DFT results

GGA-PBEsol run on Al vacancy on the Al/Sc-terminated (211) surface of L1_2 Al3Sc, ideal cut, lowest-energy termination (remark: not checked against measurements) finished: effective formation energy (against the bulk, stoichiometric crystal at 300 °C) = 0.68 eV
RPBE run on tetragonal LaSi2 (I41/amd, #141), interstitial La (remark: not checked against measurements; its lowest form is La on Si's site plus Si interstitial) finished: effective formation energy (stoichiometric crystal at 300 °C) = 6.60 eV, binding energy (positive if they attract) (La on Si's site and Si interstitial) = 1.19 eV
r²SCAN run on Mo3Al (Pm-3n), Al vacancy (remark: this method missed its lab check on diffusion in compounds) finished: effective formation energy (stoichiometric crystal at 300 °C) = 3.08 eV
GGA-PBEsol run on surface Al vacancy on Al/Ru-terminated Ru2Al3(112) (Os2Al3 structure), ideal cut, lowest-energy termination (remark: not checked against measurements; this ideal face wouldn't be stable in equilibrium; uses lower magnetic states in which it wasn't relaxed) finished: effective formation energy (against the bulk, stoichiometric crystal at 300 °C) = 1.15 eV
GGA-PBEsol run on adatom of titanium on the C54 TiSi2(111) surface that ends in a plane of silicon, top atoms shifted to the lowest form found in the cut's own cell, with a the shortest axis and c the longest (remark: not checked against measurements) finished: effective formation energy (against the bulk, stoichiometric crystal at 300 °C) = 0.78 eV
r²SCAN run on orthorhombic HfSi2 (Cmcm, #63), Hf–Si vacancy pair (remark: this method missed its lab check on diffusion in compounds) finished: effective formation energy (stoichiometric crystal at 300 °C) = 1.62 eV
RPBE run on Au adatom on Al-terminated fluorite AuAl2(111), ideal cut, lowest-energy termination (remark: not checked against measurements; this ideal face wouldn't be stable in equilibrium) finished: effective formation energy (against the bulk, stoichiometric crystal at 300 °C) = 0.15 eV
RPBE run on Si vacancy on Mo/Si-terminated A15 Mo3Si(100), ideal cut, lowest-energy termination (remark: not checked against measurements) finished: effective formation energy (against the bulk, stoichiometric crystal at 300 °C) = 2.74 eV
r²SCAN run on Ni adatom on Ni/Si-terminated fluorite NiSi2(331), ideal cut, lowest-energy termination (remark: not checked against measurements; which defect holds an off-stoichiometry is unsure; this ideal face wouldn't be stable in equilibrium) finished: effective formation energy (against the bulk, stoichiometric crystal at 300 °C) = 1.35 eV
RPBE run on atomic Ca(ads) on the Ca-terminated (010) plane of CrB-type CaSi, ideal cut, lowest-energy termination (remark: not checked against measurements; uses lower magnetic states in which it wasn't relaxed) finished: effective formation energy (against the bulk, stoichiometric crystal at 300 °C) = 1.44 eV
RPBE run on cubic Al2Ca (Fd-3m, #227), calcium-on-aluminum-site plus aluminum monovacancy pair (remark: the same calculation in r2SCAN missed its lab check on diffusion in compounds) finished: effective formation energy (stoichiometric crystal at 300 °C) = 2.60 eV
RPBE run on surface Os vacancy on Os/Si-terminated OsSi(110) (CsCl structure), ideal cut (remark: not checked against measurements; this ideal face wouldn't be stable in equilibrium) finished: effective formation energy (against the bulk, stoichiometric crystal at 300 °C) = 0.12 eV
r²SCAN run on Zr vacancy on Si-terminated C49 ZrSi2(130), ideal cut, lowest-energy termination (remark: not checked against measurements; its lowest form is Si vacancy plus Zr vacancy plus Si adatom; a lower form of the defect may exist; this ideal face wouldn't be stable in equilibrium) finished: effective formation energy (against the bulk, stoichiometric crystal at 300 °C) = 0.34 eV
GGA-PBEsol run on orthorhombic NiSi (Pnma, #62), missing Si atom (remark: the same calculation in r2SCAN missed its lab check on diffusion in compounds) finished: effective formation energy (stoichiometric crystal at 300 °C) = 1.57 eV
r²SCAN run on cubic Al2Lu (Fd-3m, #227), aluminum-on-lutetium-site plus lutetium monovacancy pair (remark: this method missed its lab check on diffusion in compounds) finished: effective formation energy (stoichiometric crystal at 300 °C) = 3.71 eV
GGA-PBEsol run on Al vacancy on Al-terminated D023 Al3Zr(103), ideal cut, lowest-energy termination (remark: not checked against measurements; this ideal face wouldn't be stable in equilibrium) finished: effective formation energy (against the bulk, stoichiometric crystal at 300 °C) = -0.13 eV